compound & space group & functional & result \\
\hline
Rb$_{2}$CdU$_{2}$Te$_{6}$ & #12 & r²SCAN+rVV10 & minimum U–Te interatomic distance 3.05 Å; minimum Cd–Te interatomic distance 3.07 Å; minimum Rb–Te interatomic distance 3.63 Å \\
AcCoSeO$_{6}$ & #149 & r²SCAN+U & minimum Se–O interatomic distance 1.81 Å; minimum Co–O interatomic distance 1.90 Å; minimum Ac–O interatomic distance 2.51 Å \\
K2SrNi(NO2)6 & Fm-3 & r²SCAN+U & minimum N–O interatomic distance 1.25 Å; minimum Ni–N interatomic distance 2.08 Å; minimum Sr–O interatomic distance 2.72 Å; minimum K–O interatomic distance 3.05 Å \\
Gd$_{3}$Ag$_{2}$Al$_{7}$ & #166 & r²SCAN & minimum Ag–Al interatomic distance 2.68 Å; closest Al–Al contact distance 2.72 Å; minimum Gd–Al interatomic distance 3.19 Å; minimum Gd–Ag interatomic distance 3.21 Å \\
Rh3Ge2 & Cmcm & r²SCAN & minimum Rh–Ge interatomic distance 2.46 Å \\
Cu₂Ge₂Tb & I4/mmm & r²SCAN & minimum Cu–Ge interatomic distance 2.42 Å; minimum Tb–Ge interatomic distance 3.11 Å \\
NbVCu & P21/m & r²SCAN & closest V–V contact distance 2.56 Å; closest Cu–Cu contact distance 2.60 Å; closest Nb–Nb contact distance 2.61 Å \\
Er$_{5}$V$_{2}$O$_{12}$ & #2 & r²SCAN+U & minimum V–O interatomic distance 1.80 Å; minimum Er–O interatomic distance 2.24 Å \\
PdTeS & #156 & r²SCAN+rVV10 & minimum Pd–S interatomic distance 2.50 Å; minimum Pd–Te interatomic distance 2.64 Å \\
MgZnTe$_{2}$ & #33 & r²SCAN+rVV10 & minimum Zn–Te interatomic distance 2.64 Å; minimum Mg–Te interatomic distance 2.78 Å \\
BaZr$_{2}$S$_{4}$ & #63 & r²SCAN & minimum Zr–S interatomic distance 2.55 Å; minimum Ba–S interatomic distance 3.09 Å \\
C$_{6}$H$_{13}$Cl$_{2}$NO$_{5}$ & #4 & r²SCAN+rVV10 & minimum H–O interatomic distance 0.98 Å; minimum H–N interatomic distance 1.04 Å; minimum C–H interatomic distance 1.09 Å; minimum C–O interatomic distance 1.25 Å; minimum C–N interatomic distance 1.50 Å; minimum C–Cl interatomic distance 1.78 Å \\
S₆Sr₂Tl₃U & C2/m & r²SCAN+rVV10 & minimum U–S interatomic distance 2.62 Å; minimum Sr–S interatomic distance 2.96 Å; minimum Tl–S interatomic distance 3.12 Å \\
LiAg$_{2}$(BF$_{4}$)F$_{2}$ & #1 & r²SCAN & minimum B–F interatomic distance 1.39 Å; minimum Li–F interatomic distance 1.83 Å; minimum Ag–F interatomic distance 2.19 Å \\
Zr2Ni2Si & C2/c & r²SCAN & minimum Ni–Si interatomic distance 2.31 Å; minimum Zr–Ni interatomic distance 2.71 Å \\
YbPa$_{3}$O$_{8}$ & #221 & r²SCAN & minimum Pa–O interatomic distance 2.32 Å; minimum Yb–O interatomic distance 2.39 Å \\